Calculated properties

formula & space group & theory & modulus of elasticity in shear [GPa] & elastic modulus [GPa] \\
\hline
Y3C & Immm & r2SCAN+D4 & 39 & 95 \\